| Formula | Space group | Theory | Result |
|---|---|---|---|
| MgB | R-3m | DFT (r2SCAN) | ρ 2.31 g/cm^3; cohesive energy E_c 4.08 eV/atom; electronic density of states at the Fermi level N(E_F) 0.225 per eV per atom |
| Na6MgCd3Sb2O12 | P2 | DFT (r2SCAN) | ρ 5.31 g/cm^3; E_compound − E_competing phases 11 meV atom⁻¹; cohesive energy E_c 3.91 eV/atom |
| K2Li6ThTe6 | R-3 | r²SCAN+rVV10 | ρ 4.33 g/cm^3; E_compound − E_competing phases 21 meV atom⁻¹; cohesive energy E_c 3.47 eV/atom |
| Mg3Pt4Ag2Ga2Bi | I4/mmm | DFT (r2SCAN) | ρ 11.38 g/cm^3; cohesive energy E_c 4.00 eV/atom; electronic density of states at the Fermi level N(E_F) 0.345 per eV per atom |